Ag2Au6Sn [Imm2]
functional: DFT-r2SCAN
density of states within about 0.4 eV of the Fermi level: 0.286 states/eV per atom
energy of mixing from Au8Sn and Ag8Sn in the I4/mmm structure: -39.41 meV/atom

Nb5Ba2O9 [No. 123], potassium-for-barium substitution (K_Ba), 1/4 substitution
functional: vdW-DF-C09
remark: doubtful: it includes the strain energy of another functional's geometry
substitution energy: 1.87 eV

In5Ti2(1 0 0) [No. 127], 5.0 Å thick
functional: HSEsol
remark: doubtful: it includes the strain energy of another functional's geometry
surface energy: 1.38 J/m2

AlTi4CNO [No. 44]
functional: DFT-HSE06
density of states within about 0.4 eV of the Fermi level: 0.220 states/eV per atom